First-principles data

At the r2SCAN level, Cr2GaC MAX phase (P63/mmc) (no spin) shows a formation energy per atom of -0.02 eV per atom.
According to HSE06, IrZr₃N (Cmcm) has a calculated band-gap energy of 0.00 eV.
According to r2SCAN, the (110) surface of Y2Ru2O7 (Fd-3m) has a vacuum work function of 4.28 eV.
At the r2SCAN+rVV10 level, Ba₃SbBO₃ (P6₃/mmc) shows a total magnetic moment per atom of 0.00 μB per atom.